DFT results

Formula; Space group; Case; Functional; Result
cotunnite HfO2; #62; compare: structure; RPBE against the same structure; energy in RPBE above the lower structure in its try's report 167 meV per atom
rhombohedral Mg3AlN3; #160; -; r²SCANh; calculated band gap 3.29 eV
cubic Ta3Fe3C; #227; -; r2SCAN meta-GGA; "density 12.84 g/cm³; energy above competing phases 16 meV/atom; cohesive energy 6.82 eV/atom; states at Fermi level 0.48 per eV per atom"
monoclinic CrTiO3; #9; -; r²SCAN+U; volume 10.3 Å³/atom
orthorhombic Rb2Mn3Te4; #21; -; r²SCAN+rVV10; formation energy -0.91 eV/atom
orthorhombic Cs2MgH4; #62; -; r2SCAN meta-GGA; "density 3.00 g/cm³; energy above competing phases 6 meV/atom; cohesive energy 2.10 eV/atom"
La2PuCu2; P4/mbm; -; DFT (PBE); formation energy -0.06 eV/atom
tetragonal Sr2AuTaO6; #87; -; r2SCAN meta-GGA; volume 13.7 Å³/atom